r²SCAN predicts that Ta2Li (P2_1/m) has a N(E) within ~0.2 eV of EF of 1.014 states/eV per atom. r²SCAN gives Pt5Li (C2/m) a frequency of the lowest Γ-point optical mode (negative values denote imaginary frequencies) of 69.49 cm⁻¹. PBEsol gives VRu2Si (P4/mmm) a frequency of the lowest Γ-point optical mode (negative values denote imaginary frequencies) of 147.2 cm⁻¹. PBEsol+D3(BJ) predicts that KNaCu2Se2 (P-3m1) has a calculated VBM–CBM gap of 0.35 eV. HSE06 predicts that cubic SnHfO3 has a CBM effective mass of 0.26 m_e. PBEsol gives MnGa2S2Se2 (P1) a compression modulus of 40 GPa. r²SCAN gives Nb2TaC3 (Immm) an E_form of -0.72 eV per atom. MACE-MPA-0 (machine-learned potential) predicts that AgInAu2Sn2 (R3m) has a V/N of 24.3 Å3/atom. TPSSh predicts that SiC2N4 (Pn-3m) has a calculated lowest direct band-gap energy E_dir of 5.265 eV. DD-RSH-CAM+SOC gives Ba3CaTe4 (Cmmm) a calculated lowest direct band-gap energy E_dir of 2.389 eV. r2SCAN+D4 gives NaCd2InS4 (I-42m) a static εr of 7.9. r2SCAN+rVV10 gives CaRhCoP2 (I-4m2) an E_form of -0.95 eV per atom.